Task: estimate the HISS result for oxygen vacancy with 2 incorporated hydrogen atoms near the interface of monoclinic HfO2(001) on amorphous SiO2 (2.0 Å into the a-SiO2 from interface 1) (remark: one site in one model; not checked against measurements).
Answer: passivation reaction energy (negative if exothermic) exchanging atoms with H2 molecules (Fermi level at mid-gap of monoclinic HfO2) -0.26 eV

Task: estimate the DFT (r2SCAN) result for N_O with added H near the a-Al2O3/a-InGa3Zn2O8 interface (2.5 Å into the a-InGa3Zn2O8 from interface 1) (remark: one site in one model; includes a wider rearrangement of the stack; an unsure charge correction; the passivant doesn't stay bonded at the defect; not checked against measurements).
Answer: reaction energy of passivation with H2 as the atomic reservoir, EF at midgap of amorphous InGa3Zn2O8 (negative if exothermic) -1.43 eV

Q: What does HISS give for C_O with added H near the a-HfO2/a-InGaZnO4 interface (3.1 Å into the a-InGaZnO4 from interface 1) (remark: one site in one model; includes a wider rearrangement of the stack; an unsure charge correction; the passivant doesn't stay bonded at the defect; its depth differs with its charge; not checked against measurements)?
A: The reaction energy of passivation with H2 as the atomic reservoir, EF at midgap of amorphous InGaZnO4 (negative if exothermic) is -2.52 eV.

Task: estimate the hybrid DFT (HSE06) result for N on Si's site with added H near the interface of HfO2 on Si(001) (8.2 Å into the Si from interface 2, the lower (001) face of Si against HfO2) (remark: one site in one model; the passivant doesn't stay bonded at the defect; not checked against measurements).
Answer: energy of the passivation reaction with respect to free H2 molecules, for a Fermi level at the center of the Si bandgap (negative values exothermic) -0.64 eV

Q: What does hybrid DFT (HSE06) give for the near-interfacial Pt_Si defect with H incorporated in SiO2-on-Si(001) (distance from interface 1 into the Si: 3.6 Å) (remark: one site in one model; not checked against measurements)?
A: The energy of the passivation reaction with respect to free H2 molecules, for a Fermi level at the center of the Si bandgap (negative values exothermic) is 0.00 eV.

Q: What does hybrid DFT (HSE06) give for Mg_Ga with added H near the a-SiO2/a-InGaZnO4 interface (2.7 Å into the a-InGaZnO4 from interface 1) (remark: one site in one model; not checked against measurements)?
A: The reaction energy of passivation with H2 as the atomic reservoir, EF at midgap of amorphous InGaZnO4 (negative if exothermic) is -2.43 eV.

Q: What does hybrid DFT (HSE06) give for Sn on Ga's site with added H near the interface of amorphous Al2O3 on β-Ga2O3(-201) (0.5 Å inside β-phase Ga2O3 from interface #1) (remark: one site in one model; not checked against measurements)?
A: The passivation reaction energy (negative if exothermic) exchanging atoms with H2 molecules (Fermi level at mid-gap of β-Ga2O3) is -1.04 eV.

Q: What does DFT (r2SCAN) give for In vacancy with 2 added H atoms near the amorphous HfO2/amorphous In2O3 interface (0.8 Å into the a-In2O3 from interface 1) (remark: one site in one model; not checked against measurements)?
A: The reaction energy of passivation with H2 as the atomic reservoir, EF at midgap of amorphous In2O3 (negative if exothermic) is -4.69 eV.

Task: estimate the hybrid DFT (HSE06) result for N_O with added H near the a-Al2O3/a-InGaZnO4 interface (0.6 Å into the a-InGaZnO4 from interface 2) (remark: one site in one model; includes a wider rearrangement of the stack; an unsure charge correction; its depth differs with its charge; the passivant doesn't stay bonded at the defect; not checked against measurements).
Answer: reaction energy of passivation with H2 as the atomic reservoir, EF at midgap of amorphous InGaZnO4 (negative if exothermic) -1.52 eV